Computed values

When the aqueous oxidation of the Si-H bond of Si-H at a corner of a ten-atom cage cut from silicon and capped with H, as on a (111) face (a cluster model of silicon) by H2O2 with HCl (3 additional explicit water molecules, 1 M preassociated etchant, single-step oxidation) is calculated with PBE0-D3(BJ)/SMD//B3LYP-D4 (remark: this method missed its lab check; the change with temperature is unreliable; B3LYP-D4 and ωB97M-V disagree, so the saddle may be misplaced), the common logarithm of the transition-state theory (TST) rate per bond per second with 1 molar pre-associated etchant at 80 °C is -5.5.
When the gas-phase oxidative addition of HF to Rh(acac) to give RhH(acac)F (acac: acetylacetonate) is calculated with ωB97M-V//ωB97X-D3(BJ), the κ<sub>Eck</sub> at 100 °C for the highest TS along the path on the singlet PES is 1.8, the κ<sub>Eck</sub> at 200 °C for the highest TS along the path on the singlet PES is 1.5, the κ<sub>Eck</sub> at 300 °C for the highest TS along the path on the singlet PES is 1.3 and the κ<sub>Eck</sub> at 400 °C for the highest TS along the path on the singlet PES is 1.2.
When an H atom (neighbours Ga at 1.63 Å (which has 3 O), Zn at 1.97 Å (3 O); nearest O at 2.82 and 2.82 Å) at an O vacancy holding two H (charge 0; as two H on metals; the missing O was bonded to 2 Ga and 1 Zn; nearest metals Ga at 1.8 Å, Zn at 2.0 Å, Zn at 3.0 Å, Zn at 3.1 Å and Ga at 3.2 Å) in a-Ga-Zn-O (cation ratio Ga:Zn = 1:1) is calculated with LAK on r2SCAN geometries (remark: such values missed their lab check, which had only other elements; a learned potential made the glass; includes a lasting rearrangement of the glass), the C_Q(²H) is 0.070 MHz and the asymmetry parameter of the nuclear quadrupole interaction is 0.15.
When an In atom (bonded to 6 O; 2.99 Å from the defect) at interstitial H (charge +1; as a hydroxyl; nearest metals In at 2.6 Å, Ga at 2.7 Å, In at 2.7 Å, In at 2.9 Å and In at 3.0 Å) in amorphous 3:1:1 indium-gallium-zinc oxide is calculated with HSE06 on r2SCAN geometries (remark: such values missed their lab check, which had only other elements; a learned potential made the glass), the ¹¹⁵In quadrupole coupling C_Q (eQV_zz/h) is 134 MHz.
We ran HSE06 on O interstitial close to the Ge(001)/HfO<sub>2</sub> interface (1.1 Å into the Ge from interface 1, the upper (001) face of Ge against HfO2, bonded to 2 Ge at charge +2, bonded to 1 Ge + 1 Hf at charge -2) (remark: one site in one model; shallow levels aren't counted; includes a wider rearrangement of the stack) and found that its ground-state charge state in the p-type limit (E<sub>F</sub> at the Ge VBM) is 2 e and its most stable charge state for a Fermi level at the Ge conduction-band edge is 0.00 e.
We ran HSE06-D3(BJ)//r2SCAN+rVV10 on the reaction N-H* + Ta(OEt)5 → N-Ta(OEt)4* + EtOH (first ligand exchange) on β-Si<sub>3</sub>N<sub>4</sub>(0001) terminated with 6.0 NH<sub>2</sub> and 6.0 NH groups per nm² (in-plane supercell area of 1.50 nm²) (remark: not checked against measurements) and found that its energy of adsorption of the unreacted species (exothermic taken as negative) is -1.49 eV, its reaction energy after byproduct desorption, relative to the separated reactants is -0.43 eV, its energy of the adsorbed products relative to the separated reactants, prior to desorption is -0.85 eV and its desorption energy of the gas-phase product is 0.41 eV.
When a Zn atom (bonded to 4 O; 2.72 Å from the defect) at interstitial H (charge -1; as H on metal; nearest metals Zn at 1.6 Å, Zn at 1.7 Å, Zn at 2.0 Å, Zn at 2.7 Å and Zn at 3.4 Å) in a-Ga-Zn-O (cation ratio Ga:Zn = 1:2) is calculated with r2SCAN (remark: such values missed their lab check; a learned potential made the glass; usually not the lowest form at this charge), the ⁶⁷Zn quadrupole coupling C_Q (eQV_zz/h) is -33.2 MHz and the asymmetry parameter of the nuclear quadrupole interaction is 0.86.
We ran B3LYP-D4/C-PCM on the first transition state (TS1) for HF<sub>2</sub>⁻ attack on Zr(OH)<sub>3</sub>-OZr(OH)<sub>3</sub> (a cluster representing ZrO<sub>2</sub>) leading to Zr–O bond rupture in water (4 further explicit waters, etchant at 1 mol/L, a path on which the metal first binds the new group; at this point: Zr-F forms) and found that its d(Zr–O) for the bond to the leaving group is 2.180 Å, its imaginary frequency (absolute value) is 67 cm^-1, its length of the forming Zr–F bond is 2.665 Å and its angle between the incoming and leaving groups at the reaction center is 78 °.